Computed values

Crystal	Case	Method	Remark	Result
Cl substituting for Si at the Σ9 (221)[1-10] symmetric tilt grain boundary in fluorite CoSi2	0.79 at/nm² of solute	LAK + Landauer transport	the same calculation in r2SCAN missed its lab check on pure metals' clean boundaries; may not be converged	ΔRA relative to the clean boundary -0.040 fΩ m²; ASR (area-specific resistance) 2.02 fΩ m²; 1 − T̄ (T̄ = mean electron transmission probability) 61.9 %; specific Landauer conductance (per unit area) 0.3068 ×10¹⁵ S/m²
Mg-decorated Σ7 (21$\bar{3}$0)[0001] STGB of HCP Ru	substitutional solute on the Ru site, 1.64 atoms nm⁻²	r2SCAN + Landauer transport	this method missed its lab check on pure metals' clean boundaries; may not be converged	ΔRA relative to the clean boundary 0.154 fΩ m²; ASR (area-specific resistance) 0.730 fΩ m²; 1 − T̄ (T̄ = mean electron transmission probability) 51.7 %; specific Landauer conductance (per unit area) 0.7083 ×10¹⁵ S/m²
asymmetric Σ17 GB (1 $\bar{5}$ 5)∥($\bar{7}$ $\bar{1}$ 1) in bcc Mo, θ = 61.9°, with O on an interstitial site	site at rank 1 of 60 in descending stability according to a machine-learned interatomic potential, solute atoms per area 0.71 nm⁻²	PBEsol + Landauer transport	the same calculation in r2SCAN missed its lab check on pure metals' clean boundaries; the solute changed the boundary's structure	ΔRA relative to the clean boundary 0.1 fΩ m²; ASR (area-specific resistance) 0.999 fΩ m²; 1 − T̄ for electrons incident from the (1 $\bar{5}$ 5) grain (T̄ = mean transmission probability) 54.3 %; 1 − T̄ for electrons incident from the ($\bar{7}$ $\bar{1}$ 1) grain (T̄ = mean transmission probability) 56.5 %; specific Landauer conductance (per unit area) 0.5547 ×10¹⁵ S/m²
N at an interstitial site of the Σ5(210)[001] STGB in Al$_3$Sc (L12 structure)	2.68 at/nm² of solute	PBEsol + Landauer transport	the same calculation in r2SCAN missed its lab check on pure metals' clean boundaries; may not be converged	ΔRA relative to the clean boundary 0.22 fΩ m²; ASR (area-specific resistance) 1.70 fΩ m²; 1 − T̄ (T̄ = mean electron transmission probability) 49.6 %; specific Landauer conductance (per unit area) 0.2917 ×10¹⁵ S/m²
Co at the Σ11 [1$\bar{1}$0] symmetric tilt grain boundary with (113) boundary plane in fcc Cu	substitutional solute on the Cu site, 4.72 atoms nm⁻²	PBEsol + Landauer transport	the same calculation in r2SCAN missed its lab check on pure metals' clean boundaries; the solute hardly binds there; the solute's site lies off the boundary plane; the functionals differ widely on the added resistance; what a magnetic solute adds depends strongly on the functional; may not be converged	ΔRA relative to the clean boundary 0.286 fΩ m²; ASR (area-specific resistance) 0.351 fΩ m²; 1 − T̄ (T̄ = mean electron transmission probability) 28.5 %; specific Landauer conductance (per unit area) 0.8125 ×10¹⁵ S/m²
Ti at the Σ5 (210)[001] symmetric tilt grain boundary in fcc Rh	substitutional solute on the Rh site, 3.1 atoms nm⁻²	LAK + Landauer transport	the same calculation in r2SCAN missed its lab check on pure metals' clean boundaries; may not be converged	ΔRA relative to the clean boundary 0.166 fΩ m²; ASR (area-specific resistance) 0.467 fΩ m²; 1 − T̄ (T̄ = mean electron transmission probability) 52.6 %; specific Landauer conductance (per unit area) 1.125 ×10¹⁵ S/m²
CsCl-type RuAl Σ3 (112)[1$\bar{1}$0] symmetric tilt boundary with Mo replacing Ru	4.59 at/nm² of solute	r2SCAN + Landauer transport	this method missed its lab check on pure metals' clean boundaries; the solute changed the boundary's structure; may not be converged	ΔRA relative to the clean boundary 0.758 fΩ m²; ASR (area-specific resistance) 1.41 fΩ m²; 1 − T̄ (T̄ = mean electron transmission probability) 65.9 %; specific Landauer conductance (per unit area) 0.4663 ×10¹⁵ S/m²
Σ9 (221) symmetric tilt grain boundary about the [1$\bar{1}$0] axis in CsCl-type NiAl with P in place of Al	4.06 at/nm² of solute	LAK + Landauer transport	the same calculation in r2SCAN missed its lab check on pure metals' clean boundaries; a lower structure may exist; the solute changed the boundary's structure; may not be converged	ΔRA relative to the clean boundary 0.040 fΩ m²; ASR (area-specific resistance) 1.22 fΩ m²; 1 − T̄ (T̄ = mean electron transmission probability) 56.4 %; specific Landauer conductance (per unit area) 0.4615 ×10¹⁵ S/m²